Q: What does PBEsol give for hexagonal Ag2Ni3Y (P6/mmm)?
A: The elastic stiffness constant C33 is 271.3 GPa, the elastic stiffness constant C44 is 50.85 GPa, the Poisson's ratio (Voigt–Reuss–Hill average) is 0.310, the speed of sound (longitudinal, polycrystalline) is 5.061 km/s, the transverse wave speed c_T in a polycrystalline solid is 2.658 km/s and the Debye temperature derived from elastic moduli is 354.8 K.

Q: What does PBEsol give for tetragonal Ir3NiSc4 (I4/mmm)?
A: The elastic stiffness constant C33 is 211.7 GPa, the elastic stiffness constant C44 is 79.56 GPa, the Poisson's ratio (Voigt–Reuss–Hill average) is 0.329, the speed of sound (longitudinal, polycrystalline) is 4.868 km/s, the transverse wave speed c_T in a polycrystalline solid is 2.457 km/s and the Debye temperature derived from elastic moduli is 325.4 K.

Task: estimate the PBEsol result for tetragonal LaNRh2Si2 (I4/mmm).
Answer: elastic stiffness constant C33 348.8 GPa, elastic stiffness constant C44 69.93 GPa, unscreened plasma energy averaged over polarisation directions 4.269 eV, ab-plane unscreened plasma frequency 4.144 eV, free-carrier plasma energy in the c direction 4.509 eV and mean ρ_0 × λ over crystal directions 15.08 10⁻¹⁶ Ω m²

Task: estimate the PBEsol result for Ti4AgC2Sb (P-6m2).
Answer: elastic stiffness constant C33 252.7 GPa, elastic stiffness constant C44 48.36 GPa, Poisson's ratio (Voigt–Reuss–Hill average) 0.307, speed of sound (longitudinal, polycrystalline) 5.885 km/s, transverse wave speed c_T in a polycrystalline solid 3.103 km/s and Debye temperature derived from elastic moduli 426.9 K

Q: What does LDA give for Co2Al3 (P-3m1)?
A: The elastic stiffness constant C33 is 324.1 GPa, the elastic stiffness constant C44 is 86.46 GPa, the Poisson's ratio (Voigt–Reuss–Hill average) is 0.261, the speed of sound (longitudinal, polycrystalline) is 7.338 km/s, the transverse wave speed c_T in a polycrystalline solid is 4.171 km/s and the Debye temperature derived from elastic moduli is 587.6 K.

Q: What does vdW-DF3-opt1 give for rhombohedral LiOTl (R-3m)?
A: The elastic stiffness constant C33 is 46.38 GPa, the elastic stiffness constant C44 is 16.32 GPa and the Poisson's ratio (Voigt–Reuss–Hill average) is 0.248.

Task: estimate the PBEsol result for tetragonal AlIr2SiSr2 (P4mm).
Answer: elastic stiffness constant C33 40.55 GPa, elastic stiffness constant C44 30.99 GPa, Poisson's ratio (Voigt–Reuss–Hill average) 0.187, speed of sound (longitudinal, polycrystalline) 3.732 km/s, transverse wave speed c_T in a polycrystalline solid 2.317 km/s and Debye temperature derived from elastic moduli 267.8 K

Q: What does rVV10 give for Hf2ZrSnSe8 (P3m1)?
A: The elastic stiffness constant C33 is 41.04 GPa, the elastic stiffness constant C44 is 9.63 GPa and the Poisson's ratio (Voigt–Reuss–Hill average) is 0.251.

Task: estimate the PBEsol result for hexagonal AlNi2Zr (P63/mmc).
Answer: elastic stiffness constant C33 253.1 GPa, elastic stiffness constant C44 63.11 GPa, Poisson's ratio (Voigt–Reuss–Hill average) 0.318, speed of sound (longitudinal, polycrystalline) 6.068 km/s, transverse wave speed c_T in a polycrystalline solid 3.136 km/s and Debye temperature derived from elastic moduli 431.1 K
Experimentally, AlNi2Zr (Heusler, Fm-3m) has a Debye temperature of 276 K.

Q: What does PBEsol give for tetragonal CGa2Ru2Y (P4/mmm)?
A: The elastic stiffness constant C33 is 261.2 GPa, the elastic stiffness constant C44 is 67.34 GPa, the Poisson's ratio (Voigt–Reuss–Hill average) is 0.267, the speed of sound (longitudinal, polycrystalline) is 6.141 km/s, the transverse wave speed c_T in a polycrystalline solid is 3.462 km/s and the Debye temperature derived from elastic moduli is 465.3 K.

Task: estimate the PBEsol result for tetragonal Au2V3 (I4/mmm).
Answer: elastic stiffness constant C33 232.7 GPa, elastic stiffness constant C44 64.57 GPa, Poisson's ratio (Voigt–Reuss–Hill average) 0.365, speed of sound (longitudinal, polycrystalline) 4.649 km/s, transverse wave speed c_T in a polycrystalline solid 2.143 km/s and Debye temperature derived from elastic moduli 294.7 K

Task: estimate the PBEsol result for tetragonal NbSi2TiY2 (P-4m2).
Answer: elastic stiffness constant C33 170.7 GPa, elastic stiffness constant C44 61.02 GPa, largest local magnetic moment (spin contribution) 0.107 μB and Poisson's ratio (Voigt–Reuss–Hill average) 0.298

Q: What does r2SCAN give for hexagonal AsBa (P-6m2)?
A: The elastic stiffness constant C33 is 54.89 GPa, the elastic stiffness constant C44 is 16.13 GPa, the Poisson's ratio (Voigt–Reuss–Hill average) is 0.291, the speed of sound (longitudinal, polycrystalline) is 3.436 km/s, the transverse wave speed c_T in a polycrystalline solid is 1.864 km/s and the Debye temperature derived from elastic moduli is 186.6 K.

Q: What does HSE06 give for tetragonal AuPdSn (I4mm)?
A: The elastic stiffness constant C33 is 188.1 GPa, the elastic stiffness constant C44 is 19.63 GPa and the Poisson's ratio (Voigt–Reuss–Hill average) is 0.434.

Task: estimate the PBEsol result for tetragonal BaGe2NiRh (I-4m2).
Answer: elastic stiffness constant C33 70.72 GPa, elastic stiffness constant C44 46.67 GPa, unscreened plasma energy averaged over polarisation directions 3.487 eV, ab-plane unscreened plasma frequency 3.766 eV, free-carrier plasma energy in the c direction 2.850 eV and mean ρ_0 × λ over crystal directions 16.16 10⁻¹⁶ Ω m²

Task: estimate the PBEsol result for rhombohedral CuNiSr2 (R3m).
Answer: elastic stiffness constant C33 33.86 GPa, elastic stiffness constant C44 5.46 GPa, Poisson's ratio (Voigt–Reuss–Hill average) 0.310, speed of sound (longitudinal, polycrystalline) 3.127 km/s, transverse wave speed c_T in a polycrystalline solid 1.640 km/s and Debye temperature derived from elastic moduli 178.2 K

Task: estimate the PBEsol result for YZr2Al6 (P6/mmm).
Answer: elastic stiffness constant C33 160.9 GPa, elastic stiffness constant C44 88.94 GPa, Poisson's ratio (Voigt–Reuss–Hill average) 0.202, speed of sound (longitudinal, polycrystalline) 6.859 km/s, transverse wave speed c_T in a polycrystalline solid 4.190 km/s and Debye temperature derived from elastic moduli 521.1 K

Q: What does PBEsol give for tetragonal AlBaGaS4 (P4/nbm)?
A: The elastic stiffness constant C33 is 98.66 GPa, the elastic stiffness constant C44 is 16.69 GPa, the Poisson's ratio (Voigt–Reuss–Hill average) is 0.270, the speed of sound (longitudinal, polycrystalline) is 4.178 km/s, the transverse wave speed c_T in a polycrystalline solid is 2.347 km/s and the Debye temperature derived from elastic moduli is 266.2 K.

Task: estimate the PBEsol result for tetragonal In5LaRu (P4/mmm).
Answer: elastic stiffness constant C33 128.5 GPa, elastic stiffness constant C44 48.86 GPa, Poisson's ratio (Voigt–Reuss–Hill average) 0.258, speed of sound (longitudinal, polycrystalline) 4.098 km/s, transverse wave speed c_T in a polycrystalline solid 2.340 km/s and Debye temperature derived from elastic moduli 270.2 K

Task: estimate the HSE06 result for TiNiCuSi2 (I-4m2).
Answer: elastic stiffness constant C33 293.0 GPa, elastic stiffness constant C44 79.95 GPa, Poisson's ratio (Voigt–Reuss–Hill average) 0.319, speed of sound (longitudinal, polycrystalline) 6.702 km/s, transverse wave speed c_T in a polycrystalline solid 3.453 km/s and Debye temperature derived from elastic moduli 489.6 K

Task: estimate the PBEsol result for CdPbSb2 (I-42d).
Answer: elastic stiffness constant C33 52.34 GPa, elastic stiffness constant C44 18.61 GPa, Poisson's ratio (Voigt–Reuss–Hill average) 0.340, speed of sound (longitudinal, polycrystalline) 2.981 km/s, transverse wave speed c_T in a polycrystalline solid 1.469 km/s and Debye temperature derived from elastic moduli 149.0 K

Q: What does PBEsol give for CsKSeS (P3m1)?
A: The elastic stiffness constant C33 is 19.75 GPa, the elastic stiffness constant C44 is 10.02 GPa, the Poisson's ratio (Voigt–Reuss–Hill average) is 0.286, the speed of sound (longitudinal, polycrystalline) is 2.890 km/s, the transverse wave speed c_T in a polycrystalline solid is 1.582 km/s and the Debye temperature derived from elastic moduli is 158.4 K.

Q: What does PBEsol give for tetragonal Ag3GaLa (I4mm)?
A: The elastic stiffness constant C33 is 112.9 GPa, the elastic stiffness constant C44 is 32.32 GPa, the unscreened plasma energy averaged over polarisation directions is 4.743 eV, the ab-plane unscreened plasma frequency is 4.638 eV, the free-carrier plasma energy in the c direction is 4.946 eV and the mean ρ_0 × λ over crystal directions is 12.05 10⁻¹⁶ Ω m².

Task: estimate the PBEsol result for WMoGeSi3 (P4/mmm).
Answer: elastic stiffness constant C33 488.3 GPa, elastic stiffness constant C44 195.8 GPa, Poisson's ratio (Voigt–Reuss–Hill average) 0.170, speed of sound (longitudinal, polycrystalline) 7.196 km/s, transverse wave speed c_T in a polycrystalline solid 4.536 km/s and Debye temperature derived from elastic moduli 621.2 K

Q: What does PBEsol give for rhombohedral AgAl4Cu (R-3m)?
A: The elastic stiffness constant C33 is 168.8 GPa, the elastic stiffness constant C44 is 46.12 GPa, the unscreened plasma energy averaged over polarisation directions is 7.589 eV, the ab-plane unscreened plasma frequency is 7.685 eV, the free-carrier plasma energy in the c direction is 7.394 eV and the mean ρ_0 × λ over crystal directions is 10.03 10⁻¹⁶ Ω m².

Q: What does PBEsol give for tetragonal AgAl3Ba (I4mm)?
A: The elastic stiffness constant C33 is 88.52 GPa, the elastic stiffness constant C44 is 45.30 GPa, the unscreened plasma energy averaged over polarisation directions is 4.893 eV, the ab-plane unscreened plasma frequency is 5.192 eV, the mean ρ_0 × λ over crystal directions is 14.04 10⁻¹⁶ Ω m² and the ρλ figure of merit for basal-plane transport is 12.06 10⁻¹⁶ Ω m².

Task: estimate the PBEsol result for tetragonal Na2PSe4Tl (I-42m).
Answer: elastic stiffness constant C33 28.55 GPa, elastic stiffness constant C44 2.77 GPa, Poisson's ratio (Voigt–Reuss–Hill average) 0.394, speed of sound (longitudinal, polycrystalline) 2.543 km/s, transverse wave speed c_T in a polycrystalline solid 1.066 km/s and Debye temperature derived from elastic moduli 119.4 K

Q: What does PBEsol give for hexagonal C2GeInMo4 (P-6m2)?
A: The elastic stiffness constant C33 is 330.7 GPa, the elastic stiffness constant C44 is 108.6 GPa, the Poisson's ratio (Voigt–Reuss–Hill average) is 0.301, the speed of sound (longitudinal, polycrystalline) is 6.100 km/s, the transverse wave speed c_T in a polycrystalline solid is 3.255 km/s and the Debye temperature derived from elastic moduli is 452.4 K.

Q: What does PBEsol give for rhombohedral GeMgO6Y2 (R-3)?
A: The elastic stiffness constant C33 is 240.4 GPa, the elastic stiffness constant C44 is 51.80 GPa, the Poisson's ratio (Voigt–Reuss–Hill average) is 0.300, the speed of sound (longitudinal, polycrystalline) is 6.274 km/s, the transverse wave speed c_T in a polycrystalline solid is 3.351 km/s and the Debye temperature derived from elastic moduli is 502.1 K.

Task: estimate the PBEsol result for tetragonal BiPTl2 (I-42d).
Answer: elastic stiffness constant C33 51.85 GPa, elastic stiffness constant C44 18.56 GPa, Poisson's ratio (Voigt–Reuss–Hill average) 0.346, speed of sound (longitudinal, polycrystalline) 2.686 km/s, transverse wave speed c_T in a polycrystalline solid 1.303 km/s and Debye temperature derived from elastic moduli 135.8 K

Q: What does PBEsol give for MgTl2SnS4 (I-42m)?
A: The elastic stiffness constant C33 is 93.30 GPa, the elastic stiffness constant C44 is 9.66 GPa, the Poisson's ratio (Voigt–Reuss–Hill average) is 0.311, the speed of sound (longitudinal, polycrystalline) is 2.971 km/s, the transverse wave speed c_T in a polycrystalline solid is 1.557 km/s and the Debye temperature derived from elastic moduli is 178.9 K.

Q: What does PBEsol give for tetragonal Ag2CaMg2 (I4/mmm)?
A: The elastic stiffness constant C33 is 83.76 GPa, the elastic stiffness constant C44 is 19.15 GPa and the Poisson's ratio (Voigt–Reuss–Hill average) is 0.376.